{"formula": "TiPt2Se3Te3", "sg": "P31m, no. 157", "case": "+2.4% biaxial strain parallel to (0001), zero out-of-plane strain", "xc": "r2SCAN+D3(BJ)", "energy relative to the unstrained cell [meV/atom]": 11.76, "mean in-plane stress, positive in tension [GPa]": 3.124}
{"formula": "K3AlF6 (potassium hexafluoroaluminate)", "sg": "R-3, no. 148", "xc": "DFT (PBEsol)", "mean electron mass [electron masses]": 0.55}
{"formula": "Al4N2AsSb", "sg": "Pmm2, no. 25", "xc": "DFT (r2SCAN)", "lattice constant b [Å]": 7.315, "lattice constant c [Å]": 5.393}
{"formula": "C7H5N3O6", "sg": "P-1, no. 2", "xc": "r2SCAN+D3(BJ)", "remark": "doubtful: the cell isn't fully relaxed", "hole mass (harmonic mean over directions) [m_e]": 4.804}